Within DFT-r2SCAN, Sr2Ir2Ga2B (C2/m) is found to have an electrons per atom (filled shells, Ir 5d) of 8.1, a band centre from the Fermi level (filled shells, Ir 5d) of -2.86 eV, an electrons per atom (filled shells, Ga 4s) of 1.4, a band centre from the Fermi level (filled shells, Ga 4s) of -6.21 eV, an electrons per atom (filled shells, Ga 4p) of 2.5 and a band centre from the Fermi level (filled shells, Ga 4p) of -2.27 eV. Cu6AlGe (Pmm2) was studied in DFT-r2SCAN, where its electrons per atom (filled shells, Ge 4p) equals 3.4 and its band centre from the Fermi level (filled shells, Ge 4p) equals -4.39 eV.